Calculated properties

orthorhombic ZnSiN2 was studied in phonons at Γ and the response to a field (r2SCAN), where its εs (AMSET input) equals 9.4 and its effective phonon energy for polar optical scattering equals 89 meV.

Within phonons at Γ and the response to a field (r2SCAN+rVV10), tetragonal ZnIn2SnP4 (space group I-4, #82) (temperature: 600, bands: hse06, carriers: electrons, doping: 19) is found to have an εs (AMSET input) of 12.6 and an effective phonon energy for polar optical scattering of 41 meV.

Within phonons at Γ and the response to a field (r2SCAN), InGa2N3 (space group Cmc21) is found to have an εs (AMSET input) of 11.1 and an effective phonon energy for polar optical scattering of 82 meV.

Within phonons at Γ and the response to a field (r2SCAN+U), monoclinic Sr4Cu2O7 (space group P21/c, #14) is found to have an εs (AMSET input) of 14.0 and an effective phonon energy for polar optical scattering of 43 meV.

Cu2ZrSe3 (space group C2/m) was studied in phonons at Γ and the response to a field (r2SCAN+rVV10), where its εs (AMSET input) equals 15.8 and its effective phonon energy for polar optical scattering equals 26 meV.

Within phonons at Γ and the response to a field (r2SCAN+rVV10), K2ZnSe2 (space group Ibam) is found to have an εs (AMSET input) of 7.6 and an effective phonon energy for polar optical scattering of 23 meV.

monoclinic Sn2P2Se6 (space group Pc, #7) was studied in phonons at Γ and the response to a field (r2SCAN+rVV10), where its εs (AMSET input) equals 28.6 and its effective phonon energy for polar optical scattering equals 15 meV.

tetragonal Ga4GeSb2Te (space group I-42m, #121) was studied in phonons at Γ and the response to a field (r2SCAN+rVV10), where its εs (AMSET input) equals 16.4 and its effective phonon energy for polar optical scattering equals 24 meV.